Calculated properties

otherwise H-covered Si(111), band of the Si-H stretch of SiH bonded to three Si (one mode per cell) beside the reacting site before the step SiH2Cl2(g) → SiH2Cl* + Cl* (at two neighbouring top atoms (bare Si and bare Si)), 1.2 nm² cell by r2SCAN+rVV10 (remark: not checked against measurements) => integrated IR absorption intensity per cell, polarised along the surface normal 14 km/mol
1 ML H(fcc)/Ru(0001), C atom (in C16H40N4Ta, which has no bond to the surface; bonded to N and 3 C) of reacted Ta(NtBu)(NEt2)3 (turned into C16H40N4Ta (with H from the slab, with no bond to the surface)), coverage 0.63 × 10¹⁴ cm⁻² by r2SCAN ΔSCF on r2SCAN+rVV10 geometries (remark: its lab check passed, but had no case like this; other products may be lower; the hole is probably overscreened in this small cell; a charge-transfer final state, so the main line may lie higher) => C 1s core-level binding energy relative to E_F (calibrated against one experimental peak) 287.58 eV
a shorted capacitor of polar (Pca21) Hf0.5Zr0.5O2 (001) between Ti-ended TiN(111) electrodes, 8 cation planes thick, ordered alloy, rock-salt TiN strained to fit the film, abrupt single-domain model, polarization counted from cubic fluorite, with Al in place of the metal of the electrode's first plane at its top interface, polarized toward the top interface, at the interface that the polarization points toward by r2SCAN+rVV10 (remark: not checked against measurements; the film became distorted at an interface; the film reconstructed here) => number of contacts per unit area between film Zr and electrode Al atoms 8.8 per nm², minimum d(Zr–Al) across the interface (film Zr, electrode Al) 2.83 Å, average length of interfacial contacts between Zr atoms of the film and Al atoms of the electrode 3.13 Å
adsorbate-free Ir(111), band of the C-H stretch of CH2 bonded to C and Ir (mixed with the antisymmetric C-H stretch of CH3 bonded to C; the higher in wavenumber of 2 such; one mode per cell) at the reacting site after the step ZnEt* → Zn* + Et* (earlier: ZnEt2 dissociates at its bond to Et), supercell cross-section 1.0 nm² by rev-vdW-DF2 (remark: not checked against measurements; the product may have lower forms) => integrated IR absorption intensity per cell, polarised along the surface normal 1.1 km/mol
alpha-cristobalite SiO2 (101) surface carrying 4.9 × 10¹⁴ single silanols/cm², band of the O-H stretch of weakly hydrogen-bonded OH bonded to Si (2 modes per cell) at the reacting site before the step B-O-H* + HfCl4 → B-O-HfCl3* + HCl (earlier: BCl3 binds at O-H and loses Cl as HCl, then H2O replaces the grafted group's Cl with OH, releasing HCl (twice)), supercell cross-section 1.6 nm² by rev-vdW-DF2 (remark: such values missed their lab check in r2SCAN+rVV10) => intensity-weighted average harmonic wavenumber 3606 cm-1
an extra Sb atom in amorphous Ta2N, relaxed from the largest voids, mean over sites by RPBE on r2SCAN geometries (remark: the same calculation in r2SCAN missed its lab check; a learned potential made the glass; other atoms move most in some hops; some hops don't start from their lowest state; single hops understate the barrier to diffusion) => lowest single-hop migration barrier 1.96 eV
Zn2SnO4 (P4122) with 6.25% of the Zn sites occupied by Al (1.5×10²¹ cm⁻³), periodically repeated neutral dopants, site with 6 O neighbors and point symmetry 2, r2SCAN lattice constants of the pristine host, no SOC by DFT-r2SCAN (remark: the same calculation in HSE06 missed its lab check) => computed Δ(E_C − E_V) on doping for the host-like band edges -0.002 eV
amorphous In-Zn mixed oxide with a molar In-to-Zn ratio of 2:1, O atom (bonded to 1 In and 2 Zn; to 2 In and 2 Zn without the defect; 2.91 Å from the defect) at an O vacancy (charge +2; the missing O was bonded to 3 In; nearest metals In at 2.0 Å, In at 2.3 Å, Zn at 3.3 Å, In at 3.3 Å and In at 3.6 Å) by LAK on r2SCAN geometries (remark: such values missed their lab check; a learned potential made the glass; the structure isn't a minimum in HSE06; includes a lasting rearrangement of the glass) => ¹⁷O quadrupolar coupling constant C_Q 4.10 MHz
gaseous SiH3(NH2), name: aminosilane by binary-encounter-Bethe (BEB) theory on G0W0 levels//ωB97X-D3(BJ) (remark: not checked against measurements) => σ_ion (total, electron impact, 12 eV) 0.208 Å², σ_ion (total, electron impact, 15 eV) 1.05 Å², σ_ion (total, electron impact, 20 eV) 2.78 Å², σ_ion (total, electron impact, 30 eV) 5.22 Å², σ_ion (total, electron impact, 50 eV) 6.99 Å², σ_ion (total, electron impact, 70 eV) 7.24 Å²
reaction Cu(hfac)2(g) + 4 Al(CH3)3(g) → CuAl2(s) + 2 Al(hfac)(CH3)2(g) + 8/3 CH3CCH(g) + 20/3 H2(g), hfac: hexafluoroacetylacetonate by RPBE//rev-vdW-DF2 (remark: this method missed its lab check, putting depositions too far uphill) => ΔE_elec of reaction 2.81 eV, Gibbs free energy of reaction at 200 °C and 1 bar partial pressure of each gas -1.28 eV, Gibbs free energy of reaction at 300 °C and 1 bar partial pressure of each gas -1.92 eV, Gibbs free energy of reaction at 400 °C and 1 bar partial pressure of each gas -2.57 eV
sublimation 1/2 Ta2(C3H9NSi)2(NMe2)6(s) → TaC9H27N4Si(g) (C3H9NSi has SMILES C[Si](C)(C)[N-2]), 6 formula units per primitive cell of the P-1 molecular crystal by r2SCAN-D4//rev-vdW-DF2 (remark: the same calculation in rev-vdW-DF2 missed its lab check on differences between like compounds) => electronic energy change on sublimation (no vibrational terms) 123.9 kJ/mol, latent heat of sublimation at 298 K, estimated by subtracting 2RT from the static energy 119.0 kJ/mol
substitutional aluminum (Al_Ga) near the interface in an amorphous Al2O3-on-InGaZnO4 stack, both layers amorphous, 0.4 Å into the amorphous InGaZnO4 from interface 1, at a site bonded to 4 O, Fermi level at the VBM of amorphous InGaZnO4, against fcc Al and α-Ga by DFT-HSE06 (remark: one site in one model; a hybrid's energy for a metal is a doubtful reference; not checked against measurements) => ΔH_f (q = 0) -2.61 eV
the reaction Ti(CH3CH(CH3)O)2* → Ti(CH3CH(CH3)O)(CH3C(CH3)O)* + H* on Si/Ti-terminated C54-TiSi2(131) (axes a < b < c) by optB88-vdW//rev-vdW-DF2 (remark: this method puts whole depositions too far uphill) => reaction energy for separately adsorbed reactants and products 0.43 eV
amorphous Ga-Zn mixed oxide with a molar Ga-to-Zn ratio of 1:5, O atom (neighbours Zn at 1.83 Å (which has 4 O), Zn at 1.86 Å (4 O), Zn at 1.91 Å (4 O); 2.74 Å from the defect) at an O vacancy (charge +2; the missing O was bonded to 1 Ga and 2 Zn; nearest metals Ga at 2.4 Å, Zn at 2.7 Å, Zn at 2.7 Å, Zn at 2.7 Å and Zn at 2.8 Å), broadened by 1 eV, energy scale aligned to the experimental peak of ZnO by LAK with a full core hole on r2SCAN geometries (remark: such values missed their lab check; a learned potential made the glass) => onset energy of the oxygen K-edge NEXAFS spectrum at the 0.25 Mb level 531.52 eV, O K-edge absorption centroid position in the 528–548 eV window 538.67 eV, energy of the 1st of 2 peaks in the oxygen K-edge X-ray absorption spectrum 536.4 eV, O K-edge NEXAFS peak energy (2nd peak out of 2) 546.5 eV
gaseous MnCp(CO)(SMe2), name: carbonyl(cyclopentadienyl)(dimethyl sulfide)manganese by B2GP-PLYP-D3(BJ)//ωB97X-D3(BJ) (remark: spin-contaminated) => electronic spin-state splitting E_quintet − E_triplet 0.41 eV
amorphous In-Ga-Zn oxide (In:Ga:Zn = 3:2:1), O atom (neighbours Ga at 1.86 Å (which has 4 O), Ga at 1.88 Å (4 O), In at 2.07 Å (5 O)), defect-free, quenched sample 2, 1 eV broadening, energy scale calibrated to ZnO's measured peak by r2SCAN with half a core hole (remark: not checked against measurements; a learned potential made the glass) => O K-edge σ_abs at peak 1 of 3 1.18 Mb, σ_abs at O K-edge peak 2 of 3 1.07 Mb, O K-edge absorption cross section at the 3rd of 3 peaks 0.41 Mb
Sr+W co-substituted Hf0.5Zr0.5O2 with the tetragonal P42/nmc structure (cation-site fractions: 6.25% Sr, 6.25% W), no applied stress, one SQS realization with cell contents Hf14Zr14Sr2W2O64 by DFT-HSE06 (remark: not checked against measurements; the tetragonal cell is distorted, and is tetragonal only on average) => computed band gap E_g (counting any defect levels) 4.52 eV
a-InGaZnO (In:Ga:Zn = 1:3:6), Zn atom (bonded to 3 O and 1 H; to 4 O without the defect; 1.69 Å from the defect) at an O vacancy holding one H (charge +1; as H on metal; the missing O was bonded to 4 Zn; nearest metals Zn at 1.8 Å, Zn at 2.1 Å, Zn at 2.7 Å, Zn at 2.8 Å and Ga at 3.5 Å) by LAK on r2SCAN geometries (remark: such values missed their lab check; a learned potential made the glass) => ⁶⁷Zn quadrupolar coupling constant C_Q -10.2 MHz
rearranged form of bare monoclinic HfO2(001), then modified (O replaced by 2 F: 5.7 per nm²), recoil ejection of HfF4 from the surface, kick along the outward normal to the group HfF4 as a whole with ligands that it shared with its neighbours, which has 3 Hf-O and 3 F-Hf bonds to the surface and whose Hf lies 1.69 Å below the highest atom, 1.06 nm² cell at 0 K by DFT-r2SCAN (remark: not checked against measurements) => neutral HfF4 removal energy at frozen geometry 10.67 eV
initially clean GaAs(110) with 2.2 adsorbed HCl molecules per nm², 1.35 nm^2 surface supercell by RPBE//r2SCAN+rVV10 (remark: r2SCAN+rVV10 missed its lab check on level shifts) => shift of the vacuum level from the unmodified surface, relative to the potential deep in the slab 0.67 eV
W segregated at the Σ7 (321)[-111] symmetric tilt grain boundary in fcc Cu, solute on the Cu site 1.8 Å away from the interface plane, boundary area of 0.96 nm² per solute atom by DFT-r2SCAN (remark: this method missed its lab check) => solute segregation energy, referenced to a substitutional site in bulk Cu (negative values favour segregation) -0.47 eV
Si–O bond scission in Si(CH3)2(OH)–OSi(OH)3 (low-k SiCOH cluster model) by H3PO4 together with H3O⁺ in water, 3 additional explicit water molecules, 1 M preassociated etchant, direct pathway without an adduct, not the lowest pathway found by PBE0-D3(BJ)/SMD//B3LYP-D4 (remark: this method missed its lab check) => activation free energy at 25 °C (largest rise from the reactants or any earlier minimum) 99.6 kJ/mol
a-InGaZnO (In:Ga:Zn = 10:1:1), Ga atom (with a share of the trapped electrons; neighbours O at 1.88, 1.89 and 1.89 Å; nearest metal In at 2.75 Å; 1.5 Å from the defect) at an O vacancy (charge 0; the missing O was bonded to 2 In and 1 Ga; nearest metals Ga at 1.5 Å, In at 1.6 Å, In at 2.3 Å, In at 3.2 Å and In at 3.5 Å) by r2SCAN ΔSCF (remark: not checked against measurements; a learned potential made the glass) => Ga 2p binding energy relative to the average for gallium in the defect-free film 0.05 eV
monoclinic ZrO2 (space group P21/c), Os on Zr's site, charge +1, spin 3/2, about C1 symmetry, nucleus: O with 1 Os at 1.90 Å and 2 Zr at 2.12 to 2.23 Å, 1.9 Å from the atom with the most spin by DFT-HSE06 => ¹⁷O isotropic hyperfine coupling constant -5.34 MHz, axial component of the ¹⁷O hyperfine tensor, (A∥ − A_iso)/2 5.48 MHz, oxygen-17 quadrupole coupling constant (QCC) -4.27 MHz, nuclear quadrupole coupling asymmetry η 0.29, atomic spin population (Voronoi partitioning) 0.188 electrons, net s-electron spin within the atom's projector augmented-wave sphere 0.003 electrons
the gas-phase dissociation ZrCl2(NEtMe) → ZrCl2 + NEtMe by CCSD(T)//ωB97X-D3(BJ) (remark: not checked against measurements) => bond dissociation energy at 0 K 4.26 eV
wurtzite GaN, Li-P pair (Li_i–P_N), charge +1, atom: Ga with 3 N at 1.88 to 1.99 Å, 1 P at 2.22 Å and 1 Li at 2.34 Å, 2.2 Å from the defect by PBEsol ΔSCF on r2SCAN geometries (remark: such values missed their lab check, which had only other elements) => Ga 2p core-level shift (CLS) referenced to the ideal bulk crystal 0.51 eV
N diffusion along the coincidence interface of Rh(111) with TiN(001), 16:11 surface unit cells, twist angle 4.3°, in-plane strain in TiN of 2.4% and -0.8% by RPBE (remark: the same calculation in r2SCAN missed its lab check; an idealized interface) => energy barrier for interstitial nitrogen migration parallel to [-101] 1.10 eV, energy barrier for interstitial nitrogen migration parallel to [1-21] 1.10 eV
O vacancy in amorphous In2O3 (in cells of 150 atoms), 9-site average, local environment of the O site: 4 In by DFT-HSE06 (remark: a learned potential made the glass; not checked against measurements) => lowest single-hop barrier, charge +2, vacancy moving 0.62 eV
amorphous Al2O3 surface with an F coverage of 7.2 nm⁻², ligand transfer F* + Zn(CH3)2 → CH3* + ZnF(CH3), which hands CH3 to a top Al atom (originally bonded to 2 O and 2 F), 1.11 nm^2 surface supercell by HSE06-D3(BJ)//r2SCAN+rVV10 (remark: not checked against measurements; one patch of a glass that a learned potential made; the surface is metastable, as it has a lower form) => energy of the lowest-energy bound state located relative to the separated reactants -1.20 eV, reaction energy from the deepest bound state found to the separated products 1.87 eV
Pt interstitial in a-WSi2, largest interstitial voids as initial sites, relaxed, arithmetic mean over sites by DFT-r2SCAN (remark: this method missed its lab check; a learned potential made the glass; single hops understate the barrier to diffusion) => lowest single-hop migration barrier 1.08 eV, E_sol at the saddle point of the easiest hop, referenced to bulk Pt -0.31 eV
InGaZnO4 quenched into the amorphous state at 3 K ps⁻¹, O atom (neighbours Ga at 1.77 Å (which has 3 O), Zn at 1.96 Å (4 O), In at 2.19 Å (5 O); 3.48 Å from the defect) at an O vacancy (charge +2; the missing O was bonded to 1 Ga and 2 Zn; nearest metals Zn at 2.2 Å, Ga at 2.7 Å, Zn at 2.8 Å, Zn at 3.0 Å and Ga at 3.5 Å) by LAK ΔSCF on r2SCAN geometries (remark: not checked against measurements; a learned potential made the glass; includes a lasting rearrangement of the glass; without the cell's charged background, about 0.2 eV higher per unit of positive charge) => O 1s binding energy relative to the average for oxygen in the defect-free film 0.62 eV
γ-InSe (R3m) doped with Si on 3.12% of the In sites (5.3×10²⁰ cm⁻³), bulk van der Waals crystal, ordered neutral dopants on the site next to 3 Se and 1 In in the layer's upper half along z, lattice fixed at undoped-host r2SCAN+rVV10 values, 3m site, without spin-orbit coupling by r2SCAN on r2SCAN+rVV10 geometries (remark: not checked against measurements; another form is close in energy, and other methods may prefer it) => root-mean-square matrix element for electron scattering by dopants, multiplied by the cell volume, at wavevector transfer 0.94 Å⁻¹ and 0.76 eV from the band edge 31 eV Å³